Calculated properties

Q: What does PBEsol+DMFT give for Fe substituting for Sn in SnS2 (space group Fd-3m) (6.25% Fe)?
A: The largest lasting moment of a d shell in the paramagnet is 2.220 μB and the largest instantaneous moment of a d shell is 2.555 μB.

Q: What does GLLB-SC give for Sn substituting for Ge in GeF2 (space group P212121) (25% Sn)?
A: The calculated widest gap near the Fermi level is 5.842 eV and the calculated gap between filled and empty levels is 5.842 eV.

Q: What does N12 give for Ga4CuNi2Y (space group R-3m, rhombohedral)?
A: The density of states within about 0.2 eV of the Fermi level is 0.417 states/eV per atom.

Task: estimate the r2SCAN result for a (100)-oriented film of NiTiBaAs2 (about 12 Å thick, with Ta for the outermost Ti).
Answer: density of states within about 0.2 eV of the Fermi level 0.311 states/eV per atom, spin polarisation near the Fermi level -0.27 % and largest spin moment on one atom 0.548 μB

Task: estimate the PET-OMat-S (machine-learned potential) result for AuCu3Al2 (space group I41/amd).
Answer: bulk modulus 125 GPa

Task: estimate the PBEsol result for a SnRuSc2(110) slab (space group P4/mmm, tetragonal) (4.5 Å film).
Answer: density of states within about 0.2 eV of the Fermi level 0.715 states/eV per atom

Task: estimate the r2SCAN result for a neutral germanium antisite on the tellurium site (next to 1 Ag, 2 Ge and 3 La) in AgLaGeTe3 (space group P21/m, monoclinic) (24-atom cell, from the pure elements).
Answer: defect formation energy 2.5 eV

Q: What does HSE06 give for a neutral lithium vacancy (site 2 of 2) in BiLaLi2Se4 (space group P2/m, monoclinic) (32-atom cell, from the pure elements) (remark: doubtful: it includes the strain energy of another functional's geometry)?
A: The defect formation energy is 3.4 eV.